DFT-r2SCAN predicts that FeAsSe [P21/c, #14] has an electronic permittivity of 23.05, a lowest optical vibration of 124 cm⁻¹, a highest vibration at Γ, with the longitudinal shift of 374 cm⁻¹, a largest principal refractive index of 4.83 and a mean Born charge of Fe of -5.75 e.
r2SCAN+rVV10 predicts that antiperovskite Ca3PbO has a net magnetic moment of 0.00 μB/atom.
DFT-HSE06 predicts that HBO2 [Cc, #9] has a calculated band gap of 9.08 eV.
DFT-r2SCAN predicts that VNi3 [P63/mmc, #194] has a density of 8.66 g/cm³, a cohesive energy of 4.86 eV/atom and a states at Fermi level of 0.551 per eV per atom.